{"compound": "Mg3V2O8", "space_group": "Cmce", "system": "+1% biaxial strain in the (100) plane", "method": "DSH", "calculated VBM–CBM gap [eV]": 6.8, "expt.": "unstrained Mg3V2O8 (Cmce): optical gap 3.85 eV (fundamental absorption boundary, optical absorption)"}
{"compound": "ZnPb3STe2Se", "space_group": "Pm", "system": "+2.4% uniaxial strain parallel to [001]", "method": "DFT-HSE06", "calculated VBM–CBM gap [eV]": 1.3}
{"compound": "KBaAs", "space_group": "F-43m", "method": "WC", "calculated VBM–CBM gap [eV]": 0.9}
{"compound": "In3Hg2Cu3Te8", "space_group": "P-4", "method": "PBE0", "calculated VBM–CBM gap [eV]": 1.3}